Calculations on orthorhombic Al4As3P in Amm2 with r²SCAN yield a harmonic mean of the directional hole effective masses of 0.287 m0, a Voigt–Reuss–Hill shear modulus of 46.86 GPa, a VRH Young's modulus of 117.6 GPa, a Poisson's ratio from the Hill-averaged bulk and shear moduli of 0.255 and a Vickers hardness HV from an empirical formula of 7.076 GPa.
Calculations on rhombohedral Al2BaBi2O7 in R32 with r²SCAN-L (remark: doubtful) yield a harmonic mean of the directional hole effective masses of 5.823 m0.
With MS2, we obtain for trigonal IInSe in P3m1 (on the lattice of InSeBr) a harmonic mean of the directional hole effective masses of 0.671 m0.
Calculations on rhombohedral InLuSe2 in R-3m with r²SCAN yield a harmonic mean of the directional hole effective masses of 0.222 m0, a Voigt–Reuss–Hill shear modulus of 24.46 GPa, a VRH Young's modulus of 61.32 GPa, an elastic tensor component C11 of 77.61 GPa and an elastic tensor component C12 of 19.94 GPa.
Calculations on 3C-AlN (at 9 GPa) with r²SCAN (remark: doubtful) yield a harmonic mean of the directional hole effective masses of 0.707 m0.
Calculations on monoclinic O2Si in P21/c with HSE06 (remark: doubtful) yield a harmonic mean of the directional hole effective masses of 2.745 m0.
Calculations on monoclinic InLa2O6Sc in P21/c (at 3 GPa) with GGA-PBEsol (remark: doubtful) yield a harmonic mean of the directional hole effective masses of 1.367 m0.
With r²SCAN+D3(BJ), we obtain for SiH2Br2 in C2/c (at 2 GPa) (remark: doubtful) a harmonic mean of the directional hole effective masses of 1.758 m0.
With LDA, we obtain for monoclinic C6H14Se5 in C2 (at 3 GPa) (remark: doubtful) a harmonic mean of the directional hole effective masses of 1.322 m0.
With r²SCAN, we obtain for monoclinic Lu2NiO6Zn in C2/m (remark: doubtful) a harmonic mean of the directional hole effective masses of 1.349 m0.
Calculations on rhombohedral CdMg3O7Zn3 in R3m (+1.2% biaxial strain in the (0001) plane) with r²SCAN yield a harmonic mean of the directional hole effective masses of 0.793 m0, an energy relative to the unstrained structure of 2.497 meV/atom and a ⟨σ∥⟩ (tension positive) of 2.767 GPa.
Calculations on tetragonal Ba2CdN2 in I4/mmm (-0.5% uniaxial strain along [110]) with GLLB-SC (remark: doubtful) yield a harmonic mean of the directional hole effective masses of 0.960 m0.
Calculations on cubic Bi2O7Pb2 in Fd-3m with mBJ (remark: doubtful) yield a harmonic mean of the directional hole effective masses of 6.789 m0.
Calculations on triclinic C18H15ClF3NO in P1 with HSE06+D3(BJ) (remark: doubtful) yield a harmonic mean of the directional hole effective masses of 4.558 m0.
With r²SCAN, we obtain for CsGaSe3 in Cc (+4.5% shear strain between [100] and [010]) a harmonic mean of the directional hole effective masses of 1.530 m0, an energy relative to the unstrained structure of 1.794 meV/atom and a shearing stress of 0.372 GPa.
With WC, we obtain for rhombohedral Au3Bi2KRb2 in R-3m (+1.5% shear strain between [0001] and [11-20]) (remark: doubtful) a harmonic mean of the directional hole effective masses of 0.398 m0.
Calculations on rhombohedral CaO3P in R-3 with HLE17 yield a harmonic mean of the directional hole effective masses of 1.152 m0 and a median of the optical transition energies of 7.238 eV.
Calculations on orthorhombic Bi3Ca8O2Sb in Amm2 with r²SCAN yield a harmonic mean of the directional hole effective masses of 0.242 m0.
With GGA-PBEsol, we obtain for triclinic Ga2MgSSe3 in P1 a harmonic mean of the directional hole effective masses of 0.489 m0.
Calculations on CBrAs in R3m (-0.5% biaxial strain in the (0001) plane) with r²SCAN+D3(BJ) yield a harmonic mean of the directional hole effective masses of 1.052 m0, an energy relative to the unstrained structure of 0.078 meV/atom and a ⟨σ∥⟩ (tension positive) of -0.084 GPa.
Calculations on tetragonal NaO4Rb2Sb in I-4 with HSE06 (remark: doubtful) yield a harmonic mean of the directional hole effective masses of 5.317 m0.
With r²SCAN, we obtain for rhombohedral Ga3N2P in R32 a harmonic mean of the directional hole effective masses of 2.059 m0.
With GGA-PBEsol, we obtain for α-Hg2MoO4 in C2/c a harmonic mean of the directional hole effective masses of 0.541 m0.
With optB86b-vdW, we obtain for α-CF4 in C2/c (at 1 GPa) (remark: doubtful) a harmonic mean of the directional hole effective masses of 7.879 m0.